Interstitial Al in Ba2Pd9Sb3 [C2/c] was studied in r²SCAN (remark: with the framework broken), where its single-atom aluminum binding energy in the host equals 0.56 eV.
A (001)-oriented surface of tetragonal HfTa₂N [P4/nmm, no. 129] was studied in r²SCAN, where its surface formation energy equals 2.01 J/m^2.
tetragonal Sm₁₆YbZn₇Sb₃₂ [I4̄2m, no. 121] was studied in r2SCAN+rVV10 (remark: 4f levels left out), where its theoretical energy gap equals 0.00 eV.
Within GLLB-SC, orthorhombic BaB₂Se₆ [Cmce, no. 64] is found to have a theoretical E_g (GLLB-SC) of 3.00 eV.